Nb2W5 (space group C2/m), +2% uniaxial strain along [100], other dimensions held
functional: DFT (PBEsol)
density of states within about 0.2 eV of the Fermi level: 0.433 states/eV per atom
energy relative to the unstrained cell: 8.319 meV/atom
uniaxial stress, positive in tension: 8.117 GPa